DFT results

DFT-r2SCAN gives GdZnSn2 (P4/nmm) an E_form of -0.47 eV per atom.

DFT-r2SCAN gives ordered V2W2.5Mo0.5 (C2/m) an E_form of -0.09 eV per atom.

DFT-r2SCAN predicts that BaPdZnSn2 (P4/nmm) has an E_form of -0.62 eV per atom.

r2SCAN+rVV10 gives C8H7IO2Ru (P-1) an E_form of -0.23 eV per atom.

r2SCAN+rVV10 gives C15H14N2O4 (C2/c) an E_form of -0.23 eV per atom.

DFT-r2SCAN gives W2Co3P (P6_3/mmc) an E_form of -0.16 eV per atom.

r2SCAN+rVV10 gives Tl2AgCuI4 (I-42m) an E_form of -0.47 eV per atom.

r2SCAN+U gives Bi3CoO6 (Cmc2_1) an E_form of -1.25 eV per atom.

DFT-r2SCAN predicts that Rb2KScH6 (Fm-3m) has an E_form of -0.38 eV per atom.

DFT-r2SCAN gives Pt2Ag7Au2 (C2/m) an E_form of 0.02 eV per atom.

DFT-r2SCAN gives VMnNi2 (I4/mmm) an E_form of -0.22 eV per atom.

DFT-r2SCAN gives BaLa2YRu (P4/mmm) an E_form of -0.13 eV per atom.